Crystal  Symmetry  Method  net spin moment [μB/atom]
K2Cr2USe6  No. 12  r2SCAN+rVV10  0.73